Calculated properties

Compound & System & Method & Result \\
\hline
RuAl (CsCl structure) Σ3 (552)/(112)[1-10] ATGB & - & r2SCAN meta-GGA & shortest Al–Al interatomic distance 2.76 Å; d$_{min}$(Al-Ru) 2.29 Å; shortest Ru–Ru interatomic distance 2.57 Å \\
NiAl (CsCl structure) Σ3 (44-5)/(-2-27)[1-10] ATGB & - & r2SCAN meta-GGA & shortest Al–Al interatomic distance 2.60 Å; d$_{min}$(Al-Ni) 2.33 Å; shortest Ni–Ni interatomic distance 2.42 Å \\
Al substituting for Sc at the Σ5 (210)[001] symmetric tilt grain boundary in L12 Al3Sc & 0.89 solute atoms per nm² & r2SCAN meta-GGA & shortest Al–Al interatomic distance 2.61 Å; d$_{min}$(Al-Sc) 2.88 Å; change in grain boundary normal expansion with respect to the clean boundary 0.00 Å \\